Computed values

[transition-state theory on r2SCAN+rVV10] amorphous SiO2 with 4.1 OH per nm², reaction C2F3O2* + H2O → CF3COOH + OH* at a full inhibitor layer of CF3COOH (bound by CF3COOH + OH* → C2O2F3* + H2O; 3.4 per nm²), 1.45 nm² cell, gas at 10 Pa (remark: this method missed its lab check on layers' densities and losses; an unconfirmed saddle; one patch of a glass that a learned potential made; the loss may only thin the layer; the slab has a lower form; with estimated vibrations): lg(r_net / s⁻¹) per site, competing pathways excluded, T = 150 °C = 0.0, lg(r_net / s⁻¹) per site, competing pathways excluded, T = 250 °C = 0.6, lg(r_net / s⁻¹) per site, competing pathways excluded, T = 350 °C = 1.0, lg(r_net / s⁻¹) per site, competing pathways excluded, T = 450 °C = 1.4
[transition-state theory on rev-vdW-DF2//r2SCAN+rVV10] amorphous Si3N4 with 4.3 NH2 and 4.3 NH per 100 Å² of surface, reaction [C6H12BO2]* + Ru(tmm)(CO)3 → [C6H12BO2]Ru(tmm)(CO)2* + CO (Ru(tmm)(CO)3 = tricarbonyl(trimethylenemethane)ruthenium) at a full inhibitor layer of pinacolborane (bound by HBpin + H* → BC6H12O2* + H2; 1.7 per nm²), less one molecule per cell,, lateral cell area 1.16 nm², under 10 Pa of gas (remark: not checked against measurements; its edge-sharing tetrahedra may be unusually reactive; one patch of a glass that a learned potential made; the slab has a lower form; with estimated vibrations): base-10 logarithm of the unimolecular rate constant from the adsorbed state in s⁻¹ at 250 °C = -6.2
[r2SCAN+rVV10] distorted cubic TaN(100), bare, reaction Hf(NMe2)4 → C8H23HfN4* + H* (by C-H scission, on the surface's metal atoms; Hf(NMe2)4 = tetrakis(dimethylamido)hafnium) at a full inhibitor layer of 3-hexyne (bound by hexyne → C6H9* + ½ H2; 3.2 per nm²), less one molecule per cell,, slab cell with a surface area of 1.54 nm² (remark: not checked against measurements; its electronic state is in doubt; the ideal slab's distortion is peculiar to this cell): E(adsorbed products) − E(separated reactants) = -0.89 eV
[transition-state theory on rev-vdW-DF2//r2SCAN+rVV10] amorphous Al2O3 with 7.2 F per nm², methoxo(methyl)bis(methylcyclopentadienyl)hafnium adsorbed, 2.22 nm² cell (remark: not checked against measurements; one patch of a glass that a learned potential made; the slab has a lower form): Arrhenius E_des for intact molecular desorption at 250 °C = 1.84 eV, log10 of the first-order rate constant for molecular desorption in s⁻¹ at 150 °C = -1.3, log10 of the first-order rate constant for molecular desorption in s⁻¹ at 250 °C = 2.9, log10 of the first-order rate constant for molecular desorption in s⁻¹ at 350 °C = 5.8, log10 of the first-order rate constant for molecular desorption in s⁻¹ at 450 °C = 7.8